Simulation summary

When the initial uptake of (ethylcyclopentadienyl)(pyrrolyl)ruthenium with no inhibitor on bare Co(0001) surface relative to amorphous SiO2 with 4.1 OH nm⁻² (precursor at 10 Pa) is calculated with transition-state theory on optB88-vdW//r2SCAN+rVV10 (no better than guessing on published processes) (remark: r2SCAN+rVV10 missed its lab check on sticking probabilities; first steps on ideal surfaces, not a film's selectivity; one patch of a glass that a learned potential made; the slab has a lower form; this approach missed its lab check on selectivity; uptake on Co(0001) may be too high; uptake on SiO2 is rough), the log10 of the uptake rate ratio of Co(0001) to SiO2 at 150 °C is 0.0 and the log10 of the uptake rate ratio of Co(0001) to SiO2 at 350 °C is 2.1.